compound & case & method & remark & quadrupole coupling eQVzz/h of ⁵⁹Co [MHz] \\
\hline
Si-I & Zn on a lattice site adjacent to a Co interstitial, charge -1, spin 1, about C3v symmetry, nucleus: Co with 1 Zn at 2.40 Å and 9 Si at 2.48 to 2.78 Å, part of the defect and with the most spin & PBEsol on HSE06 geometries & not checked against measurements & 17.0 \\